According to HSE06, Sc- and F-doped o-HfO₂ (Pca2₁), Sc on 3.12% of cation sites and F on 1.56% of anion sites (stress-free, one quasi-random Hf31ScO63F cell) (remark: not checked against measurements) has a mean electronic dielectric constant of 4.39.
According to r2SCAN, vacancy-compensated Nd-doped Pca2₁ Hf₀.₅Zr₀.₅O₂, Nd on 12.5% of cation sites and vacancies on 3.12% of O sites (stress-free, one quasi-random Hf14Zr14Nd4O62 cell) (remark: not checked against measurements) has a mean electronic dielectric constant of 4.75.
According to r2SCAN+rVV10, Gd,Ti-codoped m-HfO₂ (P21/c), 6.25% Gd and 3.12% Ti per cation site, compensating V_O on 1.56% of O sites (stress-free, one quasi-random Hf29Gd2TiO63 cell) (remark: not checked against measurements) has a mean electronic dielectric constant of 4.58.
At the LDA level, t-phase ZrO₂ (P42/nmc) with 6.25% Gd (cation-site basis) and 1.56% compensating O vacancies (O-site basis) (clamped to the polar phase's (111) plane at +3% biaxial strain, in its own lowest orientation, one quasi-random Zr30Gd2O63 cell) (remark: not checked against measurements; the tetragonal cell is distorted, and is tetragonal only on average) shows a mean electronic dielectric constant of 5.39.